Computed values

r²SCAN predicts that PdZnF₆ (space group R3̄) has a crystal density of 4.91 g/cm³, an E_hull (compound itself excluded from the hull) of -78 meV per atom and an atomization energy per atom of 3.23 eV/atom. In the lab, it shows a density of 4.9 g/cm³ (LiSbF6 type, X-ray). r2SCAN+U, for its lowest face gives wolframite-type MoMnO₄ a surface energy of 0.48 J/m^2 and a surface ionization energy of 6.06 eV.